DFT results

## the reaction Ir(CH2CHCHCH2)(Cp)* → Ir(CH2CHCCH2)(Cp)* + H* on Ir(211)
harmonic transition-state theory on RPBE//rev-vdW-DF2 results
remark: the barrier may be too low, as DFT didn't follow the whole path; DFT didn't follow the whole path
log10 of the backward rate constant in s⁻¹ (300 °C, per site at unit coverages): -0.7

## bond cleavage in SiI3N(CH3)2* yielding N(CH3)2* and SiI3* on the Sc/Si-terminated (010) facet of ScSi (axes chosen so that c < a < b)
harmonic transition-state theory on optB88-vdW//rev-vdW-DF2 results
remark: the same calculation in rev-vdW-DF2 missed its lab check on barriers; it probably has a faster way to split; only an estimate, as no saddle converged; a reactant or product has no intact minimum
log10 of the backward rate constant in s⁻¹ (300 °C, per site at unit coverages): -9.9

## the reaction SiClF2* → SiClF* + F* on Mo/Si-terminated tetragonal MoSi2(110)
harmonic transition-state theory on rev-vdW-DF2 results
remark: this method missed its lab check on barriers
log10 of the backward rate constant in s⁻¹ (300 °C, per site at unit coverages): 11.0

## conversion of adsorbed RhCl(PF3)2 and adsorbed aluminum into adsorbed Rh(PF3)2 and adsorbed AlCl on Rh(100)
harmonic transition-state theory on rev-vdW-DF2 results
remark: this method missed its lab check on barriers; a ligand is bound by another atom than usual; the barrier may be far too high, as the path may not begin at the reactant's lowest pose
log10 of the backward rate constant in s⁻¹ (300 °C, per site at unit coverages): 4.6

## O-transfer step from adsorbed MoO2I to the Mo(111) surface, MoO2I* → MoOI* + O*
harmonic transition-state theory on optB88-vdW//rev-vdW-DF2 results
remark: the same calculation in rev-vdW-DF2 missed its lab check on barriers
log10 of the backward rate constant in s⁻¹ (300 °C, per site at unit coverages): 8.1

## SiH3Cl* → SiH3* + Cl* on Ni/Si-terminated NiSi(111) with 6.9 Cl/nm² preadsorbed, lateral cell area: 1.16 nm²
harmonic transition-state theory on optB88-vdW//rev-vdW-DF2 results
remark: the same calculation in rev-vdW-DF2 missed its lab check on clean surfaces' barriers; the layer rearranges into a higher form than its reference, and a lower one may exist; the surface itself rearranges; DFT didn't follow the whole path
log10 of the backward rate constant in s⁻¹ (300 °C, per site at unit coverages): -3.1

## SiH3CH3* → SiH2CH3* + H* on Co-precovered, Si-terminated CoSi2(111) (5.4 Co/nm²), lateral cell area: 1.12 nm²
harmonic transition-state theory on rev-vdW-DF2 results
remark: this method missed its lab check on clean surfaces' barriers; the saddle has no imaginary mode on a rigid slab
log10 of the backward rate constant in s⁻¹ (300 °C, per site at unit coverages): 7.6
log10 of the reaction probability per collision from the gas (300 °C): 0.0

## the reaction C2* → 2 C* on Ru/Si-terminated CsCl-type RuSi(110) precovered with 12.3 Si per nm², 0.97 nm² cell
harmonic transition-state theory on rev-vdW-DF2 results
remark: this method missed its lab check on clean surfaces' barriers; the saddle has no imaginary mode on a rigid slab
log10 of the backward rate constant in s⁻¹ (300 °C, per site at unit coverages): 1.0